## F at the Σ5 (001) twist grain boundary in bcc Mo, interstitial, 1.01 solute atoms per nm²
r²SCAN + Landauer transport results
remark: this method missed its lab check on pure metals' clean boundaries; may not be converged
segregation-induced change in GB specific resistance: 0.080 fΩ m²
RA product: 1.20 fΩ m²
mean electron reflectance: 59.7 %
G/A (Landauer): 0.4987 ×10¹⁵ S/m²

## Ta-doped Σ3 (112)[1-10] symmetric tilt grain boundary of fcc Cu, substitutional at Cu site, 6.39 solute atoms/nm²
PBEsol + Landauer transport results
remark: the same calculation in r2SCAN missed its lab check on pure metals' clean boundaries; the solute changed the boundary's structure; may not be converged
segregation-induced change in GB specific resistance: 0.471 fΩ m²
RA product: 0.575 fΩ m²
mean electron reflectance: 39.4 %
G/A (Landauer): 0.6841 ×10¹⁵ S/m²